SevenNet-0 (machine-learned potential) run on AgCuF6 (space group R-3, rhombohedral) finished: modulus of rigidity (Hill average) = 13.30 GPa, Hill-averaged Young's modulus = 32.66 GPa, C11 = 31.24 GPa, C12 = 5.69 GPa, C13 = 17.58 GPa, C33 = 50.17 GPa
DFT-PBEsol run on Rb4SiCN4 (space group C2/m, monoclinic) finished: modulus of rigidity (Hill average) = 9.75 GPa, Hill-averaged Young's modulus = 25.94 GPa, νH = 0.331, longitudinal sound velocity vl (polycrystalline) = 3.436 km/s, vt (polycrystal) = 1.728 km/s
DFT-PBEsol run on Rb3LuCl6 (space group R-3, rhombohedral) finished: modulus of rigidity (Hill average) = 5.16 GPa, Hill-averaged Young's modulus = 13.87 GPa, C11 = 27.37 GPa, C12 = 14.77 GPa, C13 = 9.30 GPa, C33 = 17.60 GPa
PET-OMAD-S (machine-learned potential) run on AlAsO4 (space group Cmmm) finished: modulus of rigidity (Hill average) = 139.6 GPa, Hill-averaged Young's modulus = 344.9 GPa, νH = 0.235, longitudinal sound velocity vl (polycrystalline) = 8.989 km/s, vt (polycrystal) = 5.289 km/s, Debye temperature (elastic) = 832.9 K
PET-OMAD-S (machine-learned potential) run on ordered HgSe0.6Te0.4 (space group C2/m, monoclinic) finished: modulus of rigidity (Hill average) = 21.58 GPa, Hill-averaged Young's modulus = 57.26 GPa, νH = 0.327, longitudinal sound velocity vl (polycrystalline) = 2.877 km/s, vt (polycrystal) = 1.459 km/s, Debye temperature (elastic) = 167.7 K
DFT-PBEsol run on Hg3MgSeTe3 (space group Pmm2, orthorhombic) finished: modulus of rigidity (Hill average) = 12.69 GPa, Hill-averaged Young's modulus = 34.59 GPa, νH = 0.363, longitudinal sound velocity vl (polycrystalline) = 2.922 km/s, vt (polycrystal) = 1.357 km/s, Debye temperature (elastic) = 142.2 K
MACE-MPA-0 (machine-learned potential) run on TaPdSi (space group P-62m) finished: modulus of rigidity (Hill average) = 88.00 GPa, Hill-averaged Young's modulus = 231.6 GPa, C11 = 285.1 GPa, C12 = 138.7 GPa, C13 = 187.7 GPa, C33 = 304.8 GPa
PET-OMat-S (machine-learned potential) run on Sc3Ti3In2 (space group Amm2) finished: modulus of rigidity (Hill average) = 33.93 GPa, Hill-averaged Young's modulus = 87.92 GPa, νH = 0.296, longitudinal sound velocity vl (polycrystalline) = 4.782 km/s, vt (polycrystal) = 2.576 km/s, Debye temperature (elastic) = 312.2 K
DFT-PBEsol run on ZnTiO3 (space group Cmc21, orthorhombic) (remark: doubtful: two programs disagree under PBEsol) finished: modulus of rigidity (Hill average) = 63.66 GPa, Hill-averaged Young's modulus = 168.7 GPa, νH = 0.325, longitudinal sound velocity vl (polycrystalline) = 6.925 km/s, vt (polycrystal) = 3.528 km/s, Debye temperature (elastic) = 538.0 K
MACE-MPA-0 (machine-learned potential) run on Ba2SnSbO6 (space group Fm-3m, cubic) finished: modulus of rigidity (Hill average) = 78.27 GPa, Hill-averaged Young's modulus = 191.9 GPa, C11 = 223.5 GPa, C12 = 63.49 GPa, C44 = 77.13 GPa, νH = 0.226
DFT-PBEsol run on Ga3BN2P2 (space group P-4m2, tetragonal) finished: modulus of rigidity (Hill average) = 91.85 GPa, Hill-averaged Young's modulus = 227.9 GPa, C11 = 289.1 GPa, C12 = 45.75 GPa, C13 = 105.1 GPa
PET-MAD-S 1.6 (machine-learned potential) run on BaSrWAlO6 (space group F-43m, cubic) finished: modulus of rigidity (Hill average) = 104.4 GPa, Hill-averaged Young's modulus = 262.4 GPa, highest phonon frequency at q = 0 for the cell used in the calculation = 811.5 1/cm, alloy formation enthalpy from the Fm-3m parent compounds Ba2WAlO6 and Sr2WAlO6 = 8.760 meV per atom, νH = 0.257, longitudinal sound velocity vl (polycrystalline) = 6.587 km/s
DFT-PBEsol run on Na2YAgBr6 (space group R3) finished: modulus of rigidity (Hill average) = 5.29 GPa, Hill-averaged Young's modulus = 13.78 GPa, C11 = 24.37 GPa, C12 = 10.67 GPa, C13 = 6.00 GPa, C33 = 15.57 GPa
PET-OMAD-S (machine-learned potential) run on Au3Sn (space group Pmmn, orthorhombic) finished: modulus of rigidity (Hill average) = 20.27 GPa, Hill-averaged Young's modulus = 57.50 GPa, νH = 0.418, longitudinal sound velocity vl (polycrystalline) = 3.005 km/s, vt (polycrystal) = 1.126 km/s, Debye temperature (elastic) = 144.0 K
DFT-PBEsol run on Hg5S2SeTe2 (space group I-4m2, tetragonal) finished: modulus of rigidity (Hill average) = 13.77 GPa, Hill-averaged Young's modulus = 37.84 GPa, C11 = 76.30 GPa, C12 = 31.33 GPa, C13 = 44.34 GPa, C33 = 58.08 GPa
DFT-PBEsol run on Rb2NaBeF6 (space group Fm-3m, cubic) finished: modulus of rigidity (Hill average) = 21.45 GPa, Hill-averaged Young's modulus = 55.69 GPa, C11 = 69.15 GPa, C12 = 34.32 GPa, C44 = 24.66 GPa, νH = 0.298
PET-OMAD-S (machine-learned potential) run on KInS2 (space group R3m, rhombohedral) finished: modulus of rigidity (Hill average) = 23.47 GPa, Hill-averaged Young's modulus = 60.15 GPa, C11 = 80.82 GPa, C12 = 35.79 GPa, C13 = 24.08 GPa, C33 = 83.97 GPa
SevenNet-l3i5 (machine-learned potential) run on LiIBr2 (space group R-3m, rhombohedral) finished: modulus of rigidity (Hill average) = 4.32 GPa, Hill-averaged Young's modulus = 11.85 GPa, C11 = 18.86 GPa, C12 = 7.90 GPa, C13 = 8.00 GPa, C33 = 74.43 GPa
PET-OMat-S (machine-learned potential) run on Ti3Zn2Ga (space group P4/mmm, tetragonal) finished: modulus of rigidity (Hill average) = 44.80 GPa, Hill-averaged Young's modulus = 118.0 GPa, C11 = 133.2 GPa, C12 = 90.94 GPa, C13 = 94.55 GPa, C33 = 137.4 GPa
SevenNet-l3i5 (machine-learned potential) run on MgZnHg2S4 (space group Cm, monoclinic) finished: modulus of rigidity (Hill average) = 16.42 GPa, Hill-averaged Young's modulus = 44.56 GPa, νH = 0.357, longitudinal sound velocity vl (polycrystalline) = 3.732 km/s, vt (polycrystal) = 1.760 km/s, Debye temperature (elastic) = 203.7 K
PET-OMat-S (machine-learned potential) run on Cu2HgSiSSe3 (space group Cm, monoclinic) finished: modulus of rigidity (Hill average) = 22.81 GPa, Hill-averaged Young's modulus = 60.80 GPa, νH = 0.333, longitudinal sound velocity vl (polycrystalline) = 3.953 km/s, vt (polycrystal) = 1.979 km/s, Debye temperature (elastic) = 234.9 K
PET-OMAD-S (machine-learned potential) run on CaZn2Al (space group R-3m, rhombohedral) finished: modulus of rigidity (Hill average) = 31.19 GPa, Hill-averaged Young's modulus = 77.29 GPa, C11 = 122.2 GPa, C12 = 42.43 GPa, C13 = 10.49 GPa, C33 = 87.89 GPa
DFT-HSE06 run on Nb2PtAu (space group P4/mmm) finished: modulus of rigidity (Hill average) = 101.5 GPa, Hill-averaged Young's modulus = 264.5 GPa, C11 = 291.4 GPa, C12 = 199.4 GPa, C13 = 166.9 GPa, C33 = 365.1 GPa
MACE-MPA-0 (machine-learned potential) run on In4Ge2TeS (space group I-4, tetragonal) finished: modulus of rigidity (Hill average) = 14.80 GPa, Hill-averaged Young's modulus = 39.81 GPa, highest phonon frequency at q = 0 for the cell used in the calculation = 223.7 1/cm, alloy formation enthalpy from the I-42d parent compounds In2GeTe and In2GeS = 0.831 meV per atom, νH = 0.345, longitudinal sound velocity vl (polycrystalline) = 3.487 km/s
PET-OMAD-S (machine-learned potential) run on NbSi5Mo2Ru4 (space group I4/mmm, tetragonal) finished: modulus of rigidity (Hill average) = 95.36 GPa, Hill-averaged Young's modulus = 253.3 GPa, C11 = 363.9 GPa, C12 = 177.2 GPa, C13 = 188.1 GPa, C33 = 374.3 GPa
PET-MAD-S 1.6 (machine-learned potential) run on Y2CS (space group P63/mmc, hexagonal) finished: modulus of rigidity (Hill average) = 73.45 GPa, Hill-averaged Young's modulus = 177.0 GPa, C11 = 192.9 GPa, C12 = 46.02 GPa, C13 = 50.58 GPa, C33 = 221.3 GPa
PET-OMAD-S (machine-learned potential) run on BaCaLa2Au (space group P4/mmm, tetragonal) finished: modulus of rigidity (Hill average) = 19.05 GPa, Hill-averaged Young's modulus = 48.76 GPa, C11 = 92.19 GPa, C12 = 28.08 GPa, C13 = 11.44 GPa, C33 = 58.64 GPa
DFT-PBEsol run on PdNiBr6 (space group R-3, rhombohedral) (remark: not the ground state; doubtful) finished: modulus of rigidity (Hill average) = 13.48 GPa, Hill-averaged Young's modulus = 34.42 GPa, C11 = 37.73 GPa, C12 = 6.73 GPa, C13 = 31.45 GPa, C33 = 71.31 GPa
SevenNet-0 (machine-learned potential) run on NbAgCu4 (space group F-43m, cubic) finished: modulus of rigidity (Hill average) = 45.11 GPa, Hill-averaged Young's modulus = 122.9 GPa, C11 = 194.6 GPa, C12 = 125.8 GPa, C44 = 54.04 GPa, νH = 0.362
DFT-PBEsol run on CaLaRh2 (space group P4/mmm) finished: modulus of rigidity (Hill average) = 17.64 GPa, Hill-averaged Young's modulus = 49.34 GPa, C11 = 112.2 GPa, C12 = 86.69 GPa, C13 = 60.20 GPa, C33 = 100.9 GPa
EAM (force field) run on Ti3Cu (space group I4/mmm, tetragonal) (remark: doubtful: it relaxed to a cell whose proportions differ from the given one's by over 8%) finished: modulus of rigidity (Hill average) = 32.56 GPa, Hill-averaged Young's modulus = 88.36 GPa, C11 = 118.8 GPa, C12 = 97.52 GPa, C13 = 93.14 GPa, C33 = 121.0 GPa
DFT-PBEsol run on AuPO4 (space group C2/c, monoclinic) finished: modulus of rigidity (Hill average) = 16.47 GPa, Hill-averaged Young's modulus = 41.66 GPa, νH = 0.265, longitudinal sound velocity vl (polycrystalline) = 3.035 km/s, vt (polycrystal) = 1.716 km/s